Relaxed structures from a DFT study of Co(acac)3 adsorbed on Si-terminated CoSi2(111) precovered with 6.1 H per nm²

They can include metastable forms and reference structures, such as a clean host or a free molecule. Learned potentials proposed many of the starting structures, and made any amorphous part.

A slab (C15Co49H30O6Si96), relaxed in rev-vdW-DF2 with the first 72 atoms held:
196
Lattice="13.1029 0 0 -6.5515 11.3475 0 0 0 32.5" pbc="T T F"
Si 4.368 0 6
Si 10.919 0 6
Si 1.092 1.891 6
Si 7.643 1.891 6
Si -2.184 3.783 6
Si 4.368 3.783 6
Si 1.092 5.674 6
Si 7.643 5.674 6
Si -2.184 7.565 6
Si 4.368 7.565 6
Si -5.46 9.456 6
Si 1.092 9.456 6
Co 2.184 0 6.772
Co 8.735 0 6.772
Co -1.092 1.891 6.772
Co 5.46 1.891 6.772
Co 2.184 3.783 6.772
Co 8.735 3.783 6.772
Co -1.092 5.674 6.772
Co 5.459 5.674 6.772
Co -4.368 7.565 6.772
Co 2.184 7.565 6.772
Co -1.092 9.456 6.772
Co 5.459 9.456 6.772
Si 0 0 7.544
Si 6.551 0 7.544
Si 3.276 1.891 7.544
Si 9.827 1.891 7.544
Si 0 3.783 7.544
Si 6.551 3.783 7.544
Si -3.276 5.674 7.544
Si 3.276 5.674 7.544
Si 0 7.565 7.544
Si 6.551 7.565 7.544
Si -3.276 9.456 7.544
Si 3.276 9.456 7.544
Si 2.184 0 9.088
Si 8.735 0 9.088
Si -1.092 1.891 9.088
Si 5.46 1.891 9.088
Si 2.184 3.783 9.088
Si 8.735 3.783 9.088
Si -1.092 5.674 9.088
Si 5.459 5.674 9.088
Si -4.368 7.565 9.088
Si 2.184 7.565 9.088
Si -1.092 9.456 9.088
Si 5.459 9.456 9.088
Co 0 0 9.861
Co 6.551 0 9.861
Co 3.276 1.891 9.861
Co 9.827 1.891 9.861
Co 0 3.783 9.861
Co 6.551 3.783 9.861
Co -3.276 5.674 9.861
Co 3.276 5.674 9.861
Co 0 7.565 9.861
Co 6.551 7.565 9.861
Co -3.276 9.456 9.861
Co 3.276 9.456 9.861
Si 4.368 0 10.633
Si 10.919 0 10.633
Si 1.092 1.891 10.633
Si 7.643 1.891 10.633
Si -2.184 3.783 10.633
Si 4.368 3.783 10.633
Si 1.092 5.674 10.633
Si 7.643 5.674 10.633
Si -2.184 7.565 10.633
Si 4.368 7.565 10.633
Si -5.46 9.456 10.633
Si 1.092 9.456 10.633
Si 0.003 0.006 12.171
Si 6.549 0.001 12.176
Si 3.278 1.891 12.175
Si 9.84 1.901 12.173
Si 0.021 3.789 12.162
Si 6.555 3.789 12.177
Si -3.265 5.677 12.173
Si 3.278 5.689 12.173
Si 0.004 7.571 12.171
Si 6.548 7.577 12.174
Si -3.281 9.448 12.164
Si 3.271 9.477 12.162
Co 7.654 1.889 12.94
Co -2.163 3.79 12.945
Co 4.361 3.791 12.94
Co 7.651 5.689 12.939
Co 4.363 7.587 12.946
Co -2.188 11.342 12.943
Co 10.928 0.015 12.965
Co 1.1 1.89 12.963
Co 1.101 5.689 12.965
Co -2.175 7.562 12.962
Co 1.087 9.463 12.964
Co 7.635 9.463 12.963
Si 8.738 0.008 13.722
Si -1.079 1.903 13.728
Si 5.463 1.897 13.69
Si 2.19 3.789 13.72
Si 8.741 3.789 13.689
Si -1.079 5.676 13.727
Si 5.463 5.682 13.691
Si -4.366 7.569 13.717
Si 2.187 7.583 13.729
Si -1.098 9.458 13.723
Si 5.454 9.468 13.729
Si -4.364 11.344 13.725
Si 4.378 0.017 15.211
Si 10.928 0.038 15.233
Si 1.123 1.866 15.233
Si 7.651 1.877 15.233
Si 4.354 3.784 15.231
Si 10.903 3.785 15.211
Si 1.121 5.7 15.233
Si 7.651 5.688 15.23
Si -2.177 7.53 15.23
Si 4.376 7.552 15.213
Si 7.608 9.448 15.231
Si 1.054 9.473 15.234
Co 5.464 1.895 16.013
Co 8.735 3.784 16.012
Co 5.46 5.676 16.016
Co -1.087 1.898 16.141
Co 2.16 3.783 16.11
Co -1.09 5.671 16.143
Co -4.354 7.591 16.108
Co 2.187 7.572 16.145
Co -1.101 9.459 16.13
Co 5.455 9.457 16.144
Co -4.362 11.345 16.135
Co 2.194 11.327 16.113
Si 0.002 0.001 16.615
Si 3.332 1.911 16.644
Si 9.792 1.927 16.635
Si -0.001 3.787 16.612
Si 9.786 5.646 16.639
Si 3.324 5.657 16.645
Si 6.547 7.518 16.639
Si -0.002 7.569 16.607
Si -3.275 9.463 16.62
Si 3.279 9.457 16.613
Si 6.537 0.051 16.661
Si 6.552 3.788 16.657
H 1.435 3.792 17.544
H -3.993 8.214 17.544
H 2.569 10.705 17.545
H -0.706 2.565 17.555
H -0.7 5.009 17.56
H 2.568 8.24 17.562
H -1.861 9.464 17.551
H 4.687 9.462 17.561
H -3.982 10.686 17.558
H 1.414 1.586 18.95
H 7.967 1.755 19.055
H 0.53 8.492 19.391
H 1.033 10.78 19.5
H 6.817 2.986 19.677
H -1.183 8.013 19.65
H 0.505 0.422 19.925
C 0.971 1.42 19.944
C 7.381 2.077 19.926
H 0.201 2.179 20.13
C -0.314 8.524 20.092
C 0.136 11.006 20.076
C 6.441 1.005 20.406
C -0.683 9.936 20.471
H 8.076 2.33 20.744
O 2.967 0.561 20.826
C 2.057 1.444 20.987
H -0.042 7.972 21.005
O 5.476 1.426 21.127
O -1.749 10.034 21.169
C 2 2.393 22.019
H 1.172 3.099 22.012
Co 4.338 0.271 22.091
C 2.944 2.501 23.048
O -3.482 10.6 23.042
O 3.95 1.731 23.218
O -0.736 11.29 23.221
H 1.904 4.183 23.945
H -4.712 8.431 23.938
H 3.691 4.272 23.984
C 2.824 3.601 24.073
C -3.201 9.937 24.097
H 1.287 10.075 24.338
C -0.801 10.548 24.259
C -4.364 9.17 24.675
C -1.944 9.877 24.717
H -5.199 9.859 24.864
C 0.497 10.429 25.017
H 2.849 3.168 25.083
H 7.352 0.077 25.374
H -4.097 8.656 25.605
H -1.851 9.273 25.617
H 0.416 9.748 25.871

A slab (C15Co49H30O6Si96), relaxed in rev-vdW-DF2 with the first 72 atoms held:
196
Lattice="13.1029 0 0 -6.5515 11.3475 0 0 0 32.5" pbc="T T F"
Si 4.368 0 6
Si 10.919 0 6
Si 1.092 1.891 6
Si 7.643 1.891 6
Si -2.184 3.783 6
Si 4.368 3.783 6
Si 1.092 5.674 6
Si 7.643 5.674 6
Si -2.184 7.565 6
Si 4.368 7.565 6
Si -5.46 9.456 6
Si 1.092 9.456 6
Co 2.184 0 6.772
Co 8.735 0 6.772
Co -1.092 1.891 6.772
Co 5.46 1.891 6.772
Co 2.184 3.783 6.772
Co 8.735 3.783 6.772
Co -1.092 5.674 6.772
Co 5.459 5.674 6.772
Co -4.368 7.565 6.772
Co 2.184 7.565 6.772
Co -1.092 9.456 6.772
Co 5.459 9.456 6.772
Si 0 0 7.544
Si 6.551 0 7.544
Si 3.276 1.891 7.544
Si 9.827 1.891 7.544
Si 0 3.783 7.544
Si 6.551 3.783 7.544
Si -3.276 5.674 7.544
Si 3.276 5.674 7.544
Si 0 7.565 7.544
Si 6.551 7.565 7.544
Si -3.276 9.456 7.544
Si 3.276 9.456 7.544
Si 2.184 0 9.088
Si 8.735 0 9.088
Si -1.092 1.891 9.088
Si 5.46 1.891 9.088
Si 2.184 3.783 9.088
Si 8.735 3.783 9.088
Si -1.092 5.674 9.088
Si 5.459 5.674 9.088
Si -4.368 7.565 9.088
Si 2.184 7.565 9.088
Si -1.092 9.456 9.088
Si 5.459 9.456 9.088
Co 0 0 9.861
Co 6.551 0 9.861
Co 3.276 1.891 9.861
Co 9.827 1.891 9.861
Co 0 3.783 9.861
Co 6.551 3.783 9.861
Co -3.276 5.674 9.861
Co 3.276 5.674 9.861
Co 0 7.565 9.861
Co 6.551 7.565 9.861
Co -3.276 9.456 9.861
Co 3.276 9.456 9.861
Si 4.368 0 10.633
Si 10.919 0 10.633
Si 1.092 1.891 10.633
Si 7.643 1.891 10.633
Si -2.184 3.783 10.633
Si 4.368 3.783 10.633
Si 1.092 5.674 10.633
Si 7.643 5.674 10.633
Si -2.184 7.565 10.633
Si 4.368 7.565 10.633
Si -5.46 9.456 10.633
Si 1.092 9.456 10.633
Si 6.551 0.01 12.165
Si 13.093 0.008 12.161
Si 3.273 1.888 12.175
Si 9.834 1.903 12.171
Si 0.005 3.791 12.177
Si 6.56 3.781 12.172
Si -3.256 5.677 12.166
Si 3.283 5.681 12.175
Si 0.011 7.579 12.166
Si 6.553 7.57 12.178
Si -3.276 9.464 12.171
Si 3.277 9.47 12.173
Co 1.088 1.891 12.95
Co 4.376 3.776 12.936
Co 1.095 5.69 12.95
Co 7.658 5.67 12.931
Co -2.168 7.581 12.943
Co -5.461 9.471 12.942
Co 4.362 0.001 12.963
Co 10.913 0.014 12.965
Co 7.656 1.902 12.961
Co -2.174 3.785 12.97
Co 4.367 7.58 12.958
Co 1.099 9.467 12.96
Si 2.178 0.003 13.727
Si 8.733 0.013 13.73
Si -1.088 1.899 13.735
Si 5.466 1.89 13.716
Si 2.191 3.79 13.693
Si 8.749 3.791 13.733
Si -1.084 5.684 13.72
Si 5.466 5.675 13.689
Si -4.364 7.57 13.686
Si 2.191 7.572 13.726
Si -1.086 9.469 13.724
Si 5.461 9.466 13.719
Si 10.892 0.013 15.232
Si 1.105 1.908 15.218
Si 7.662 1.925 15.233
Si 4.39 3.759 15.223
Si 1.086 5.678 15.23
Si 7.633 5.667 15.202
Si -2.189 7.598 15.205
Si -5.446 9.435 15.211
Si 1.099 9.44 15.222
Si -2.222 11.337 15.236
Si -2.172 3.779 15.254
Si 4.385 7.562 15.252
Co 2.19 3.794 16.024
Co 5.469 5.663 16.011
Co 8.735 7.557 16.014
Co 2.185 0.001 16.146
Co -1.086 1.892 16.149
Co 5.475 1.862 16.093
Co 8.746 3.776 16.149
Co -1.101 5.686 16.105
Co 2.2 7.564 16.13
Co -1.076 9.453 16.138
Co 5.478 9.479 16.109
Co 2.183 11.34 16.142
Si 0.012 0.004 16.61
Si 6.55 0 16.616
Si 3.274 1.94 16.627
Si 0.048 3.806 16.628
Si 6.528 3.807 16.647
Si -3.308 5.729 16.643
Si 6.563 7.522 16.64
Si 0 7.552 16.616
Si -3.288 9.411 16.642
Si 3.303 9.443 16.596
Si 9.828 1.887 16.672
Si 3.321 5.642 16.657
H 5.832 1.25 17.536
H -1.84 5.726 17.528
H 5.857 10.097 17.542
H 7.958 0.027 17.555
H -0.694 1.225 17.56
H 9.106 4.47 17.557
H 1.437 7.498 17.555
H -0.72 10.113 17.556
H -5.134 11.343 17.563
H 4.691 3.795 18.91
H -1.696 3.557 19.041
H 3.859 10.27 19.334
H 10.992 1.198 19.494
H 2.131 9.823 19.555
H 3.956 2.362 19.657
H -2.708 4.815 19.844
C 4.3 3.388 19.858
C 10.066 1.451 20.01
C 10.874 3.835 19.961
C 2.995 10.33 20.008
H 3.452 4.006 20.175
C 9.193 0.405 20.352
C 9.852 2.802 20.352
O 6.306 2.483 20.681
H -1.488 3.919 20.774
C 5.396 3.358 20.888
H 3.235 9.793 20.94
O 8.09 0.538 20.985
O 8.862 3.249 21.018
Co 7.665 2.117 21.941
C 5.357 4.269 21.955
H 4.531 4.977 21.984
O 6.36 1.111 22.852
C 6.32 4.343 22.968
O 9.123 1.709 23.071
O 7.322 3.56 23.101
H -1.46 10.247 23.612
C 6.622 0.37 23.859
H 5.324 6.025 23.911
C 6.228 5.417 24.023
H 7.113 6.067 23.954
H 11.112 0.374 24.113
C 9.037 0.904 24.06
C -1.113 10.947 24.386
C 7.878 0.232 24.47
H 4.61 0.293 24.59
C 10.33 0.708 24.811
H 6.241 4.955 25.02
H 10.658 1.672 25.226
H -0.869 10.388 25.296
H 1.402 10.915 25.329
H 3.678 11.326 25.623

A slab (C15Co49H30O6Si96), relaxed in rev-vdW-DF2 with the first 72 atoms held:
196
Lattice="13.1029 0 0 -6.5515 11.3475 0 0 0 32.5" pbc="T T F"
Si 4.368 0 6
Si 10.919 0 6
Si 1.092 1.891 6
Si 7.643 1.891 6
Si -2.184 3.783 6
Si 4.368 3.783 6
Si 1.092 5.674 6
Si 7.643 5.674 6
Si -2.184 7.565 6
Si 4.368 7.565 6
Si -5.46 9.456 6
Si 1.092 9.456 6
Co 2.184 0 6.772
Co 8.735 0 6.772
Co -1.092 1.891 6.772
Co 5.46 1.891 6.772
Co 2.184 3.783 6.772
Co 8.735 3.783 6.772
Co -1.092 5.674 6.772
Co 5.459 5.674 6.772
Co -4.368 7.565 6.772
Co 2.184 7.565 6.772
Co -1.092 9.456 6.772
Co 5.459 9.456 6.772
Si 0 0 7.544
Si 6.551 0 7.544
Si 3.276 1.891 7.544
Si 9.827 1.891 7.544
Si 0 3.783 7.544
Si 6.551 3.783 7.544
Si -3.276 5.674 7.544
Si 3.276 5.674 7.544
Si 0 7.565 7.544
Si 6.551 7.565 7.544
Si -3.276 9.456 7.544
Si 3.276 9.456 7.544
Si 2.184 0 9.088
Si 8.735 0 9.088
Si -1.092 1.891 9.088
Si 5.46 1.891 9.088
Si 2.184 3.783 9.088
Si 8.735 3.783 9.088
Si -1.092 5.674 9.088
Si 5.459 5.674 9.088
Si -4.368 7.565 9.088
Si 2.184 7.565 9.088
Si -1.092 9.456 9.088
Si 5.459 9.456 9.088
Co 0 0 9.861
Co 6.551 0 9.861
Co 3.276 1.891 9.861
Co 9.827 1.891 9.861
Co 0 3.783 9.861
Co 6.551 3.783 9.861
Co -3.276 5.674 9.861
Co 3.276 5.674 9.861
Co 0 7.565 9.861
Co 6.551 7.565 9.861
Co -3.276 9.456 9.861
Co 3.276 9.456 9.861
Si 4.368 0 10.633
Si 10.919 0 10.633
Si 1.092 1.891 10.633
Si 7.643 1.891 10.633
Si -2.184 3.783 10.633
Si 4.368 3.783 10.633
Si 1.092 5.674 10.633
Si 7.643 5.674 10.633
Si -2.184 7.565 10.633
Si 4.368 7.565 10.633
Si -5.46 9.456 10.633
Si 1.092 9.456 10.633
Si -0.004 0.014 12.176
Si 6.56 0.01 12.165
Si 3.281 1.892 12.162
Si 9.826 1.9 12.177
Si 0.005 3.788 12.177
Si 6.547 3.779 12.175
Si -3.262 5.673 12.178
Si 3.284 5.676 12.171
Si 0.019 7.563 12.167
Si 6.552 7.569 12.173
Si -3.275 9.467 12.171
Si 3.28 9.468 12.163
Co 7.643 5.668 12.932
Co -2.161 7.584 12.936
Co 4.369 7.569 12.945
Co -5.462 9.466 12.945
Co 1.094 9.463 12.946
Co 4.381 0.003 12.95
Co 10.918 0.017 12.963
Co 1.1 1.9 12.95
Co 7.645 1.901 12.973
Co -2.175 3.779 12.976
Co 4.363 3.785 12.957
Co 1.11 5.677 12.959
Si 2.19 0.008 13.704
Si 8.736 0.013 13.716
Si -1.082 1.902 13.738
Si 5.462 1.899 13.723
Si 2.182 3.788 13.736
Si 8.748 3.792 13.729
Si -1.081 5.677 13.704
Si 5.464 5.677 13.708
Si -4.359 7.562 13.671
Si 2.19 7.57 13.72
Si -1.083 9.466 13.718
Si 5.454 9.466 13.713
Si 10.907 0.051 15.237
Si 1.081 1.907 15.217
Si 4.353 3.798 15.228
Si 1.109 5.67 15.248
Si 7.629 5.663 15.212
Si 4.371 7.542 15.212
Si -2.16 7.601 15.209
Si 7.649 9.418 15.218
Si 1.078 9.475 15.198
Si -2.167 11.329 15.209
Si 7.649 1.922 15.261
Si -2.148 3.745 15.289
Co -1.099 5.677 16.039
Co 8.746 7.543 15.991
Co 8.725 0 16.1
Co 5.44 1.895 16.123
Co 8.73 3.78 16.103
Co 5.437 5.675 16.066
Co 2.168 7.578 16.115
Co 5.443 9.444 16.101
Co -4.34 11.338 16.087
Co -1.016 1.84 16.155
Co 2.135 3.771 16.155
Co -1.081 9.459 16.153
Si -6.511 11.284 16.493
Si 6.559 0.033 16.599
Si 3.263 1.899 16.591
Si 6.541 3.814 16.644
Si -3.283 5.695 16.584
Si 3.272 5.667 16.648
Si -0.021 7.545 16.622
Si 6.596 7.529 16.643
Si -3.302 9.393 16.618
Si 3.268 9.461 16.568
Si 9.809 1.915 16.764
Si -0.069 3.823 16.816
H 2.593 0.617 17.514
H 4.695 1.876 17.543
H 9.077 4.431 17.523
H -0.704 6.19 17.482
H 2.563 8.248 17.52
H 4.689 9.445 17.529
H 2.491 10.697 17.52
H 2.502 3.1 17.568
H -0.681 10.162 17.567
C -0.992 2.009 18.238
O -0.624 3.426 18.441
C 10.65 1.773 18.571
H 10.475 0.687 18.675
H 12.801 0.042 18.853
H 0.956 1.313 18.968
C -0.114 1.103 19.101
H -3.945 7.371 19.159
H 7.987 2.817 19.57
O -2.143 5.632 19.552
H 2.617 6.954 19.615
H 8.351 1.083 19.701
C 10.06 2.417 19.742
H -2.971 8.785 19.679
C -1.944 6.878 19.777
C -3.181 7.723 19.864
H 1.771 8.511 19.908
O 0.607 5.465 19.959
C 0.518 6.745 20.012
C -0.68 7.468 19.97
C 8.634 2.076 20.076
H -0.632 8.55 20.082
H -0.358 1.224 20.167
Co -0.888 4.347 20.186
C 1.833 7.454 20.198
O 10.618 3.276 20.47
O 0.367 3.143 20.908
H -3.582 7.612 20.887
H 8.464 2.156 21.156
H 2.113 7.391 21.263
H 2.919 2.64 21.496
O -1.253 5.169 21.869
H 1.844 1.339 22.031
C 0.96 3.295 22.029
C 2.141 2.38 22.23
C -0.514 5.059 22.906
C 0.591 4.208 23.026
H 2.557 2.457 23.241
H -0.907 6.995 23.727
H 1.163 4.225 23.952
C -0.924 5.945 24.055
H -1.96 5.713 24.344
H -0.269 5.822 24.924
